Computed values

| Crystal | System | Theory | Remark | Log10 of the rate constant of desorption of the gaseous product in s⁻¹ (250 °C) | Log10 of the reaction probability per collision (250 °C) |
|---|---|---|---|---|---|
| amorphous SiO2 with 4.1×10¹⁴ OH/cm² | reaction C4H12NSi* + NH3 → C4H14N2Si + H* at a full inhibitor layer of bis(dimethylamino)dimethylsilane (bound by SiMe2(NMe2)2 + H* → SiC4H12N* + C2H7N; 2.1 per nm²), cell footprint 1.45 nm², gas pressure set to 10 Pa | transition-state theory on r2SCAN+rVV10 | this method missed its lab check on layers' densities and losses; one patch of a glass that a learned potential made; the slab has a lower form | 9.4 | -13.1 |